Within PBE0-D3(BJ)//ωB97X-D3(BJ), the gas-phase dissociative electron attachment e⁻ + GaH3(py) → GaH2(py) + H⁻ (py: pyridine) (remark: not checked against measurements) is found to have a minimum energy thermochemically required for the reaction at 0 K of 2.63 eV.

the gas-phase dissociative ionization e⁻ + GeMe2(NH2) → GeMe(NH2) + CH3⁺ + 2 e⁻ was studied in CCSD(T)//ωB97X-D3(BJ) (remark: not checked against measurements), where its minimum energy thermochemically required for the reaction at 0 K equals 11.27 eV.

the gas-phase ion-pair formation e⁻ + HfCl3(OEt) → HfCl3⁻ + OEt⁺ (rearranged) + e⁻ was studied in ωB97M-V//ωB97X-D3(BJ) (remark: not checked against measurements), where its minimum energy thermochemically required for the reaction at 0 K equals 10.28 eV.

dissociative electron ionisation of an isolated VCl₃I molecule giving neutral VCl₂I, Cl⁺ and 2 outgoing electrons was studied in r²SCAN-D4//ωB97X-D3(BJ) (remark: not checked against measurements), where its minimum energy thermochemically required for the reaction at 0 K equals 16.53 eV.

Within ωB97M-V//ωB97X-D3(BJ), the gas-phase dissociative ionization e⁻ + Rh(CO)(NH3) → Rh(NH3) + CO⁺ + 2 e⁻ (remark: not checked against measurements) is found to have a minimum energy thermochemically required for the reaction at 0 K of 16.58 eV.

Within PBE0-D3(BJ)//ωB97X-D3(BJ), the gas-phase dissociative ionization e⁻ + MoO2Cl(NMe2) → MoOCl(NMe2) + O⁺ + 2 e⁻ (remark: not checked against measurements; a ground state's spin is unsure) is found to have a minimum energy thermochemically required for the reaction at 0 K of 20.18 eV.

Within r²SCAN-D4//ωB97X-D3(BJ), dissociative electron ionisation of an isolated GeH₂(OH)₂ molecule giving neutral GeH(OH)₂, H⁺ and 2 outgoing electrons (remark: not checked against measurements) is found to have a minimum energy thermochemically required for the reaction at 0 K of 16.94 eV.

the gas-phase dissociative electron attachment e⁻ + BH3(NHMe2) → BH2(NHMe2) + H⁻ was studied in PBE0-D3(BJ)//ωB97X-D3(BJ) (remark: not checked against measurements), where its minimum energy thermochemically required for the reaction at 0 K equals 3.56 eV.

the reaction TiFCl(g) + e⁻ → TiF⁻(g) + Cl(g) was studied in CCSD(T)//ωB97X-D3(BJ) (remark: not checked against measurements), where its minimum energy thermochemically required for the reaction at 0 K equals 3.99 eV.

Within r²SCAN-D4//ωB97X-D3(BJ), dissociative electron capture by Ir(SiH₃)(CO)₃ in the gas phase giving Ir(CO)₃ + SiH₃⁻ (remark: not checked against measurements) is found to have a minimum energy thermochemically required for the reaction at 0 K of 1.68 eV.

dissociative electron capture by Co(SiH₃)(CO)₄ in the gas phase giving Co(CO)₄ + SiH₃⁻ was studied in PBE0-D3(BJ)//ωB97X-D3(BJ) (remark: not checked against measurements; the double hybrid and the other functionals disagree), where its minimum energy thermochemically required for the reaction at 0 K equals 0.98 eV.

the gas-phase ion-pair formation e⁻ + Mo(PhEt)2 → Mo(PhEt)⁻ + PhEt⁺ + e⁻ (PhEt: ethylbenzene) was studied in ωB97M-V//ωB97X-D3(BJ) (remark: not checked against measurements), where its minimum energy thermochemically required for the reaction at 0 K equals 11.71 eV.

Within B2GP-PLYP-D3(BJ)//ωB97X-D3(BJ), the gas-phase dissociative electron attachment e⁻ + ZnEt2(AsH3) → ZnEt(AsH3)⁻ (as loosely held pieces) + C2H5 (remark: not checked against measurements) is found to have a minimum energy thermochemically required for the reaction at 0 K of 1.98 eV.

dissociative electron capture by IrH(PF₃)₄ in the gas phase giving IrH(PF₃)₃ + PF₃⁻ was studied in PBE0-D3(BJ)//ωB97X-D3(BJ) (remark: not checked against measurements), where its minimum energy thermochemically required for the reaction at 0 K equals 2.16 eV.

the gas-phase ion-pair formation e⁻ + AlMe(dmae) → AlMe⁺ + dmae⁻ + e⁻ (dmae: 2-dimethylaminoethoxo) was studied in r²SCAN-D4//ωB97X-D3(BJ) (remark: not checked against measurements), where its minimum energy thermochemically required for the reaction at 0 K equals 10.06 eV.

the gas-phase dissociative electron attachment e⁻ + MoOCl(OiPr) → MoO(OiPr)⁻ + Cl was studied in PBE0-D3(BJ)//ωB97X-D3(BJ) (remark: not checked against measurements), where its minimum energy thermochemically required for the reaction at 0 K equals 3.54 eV.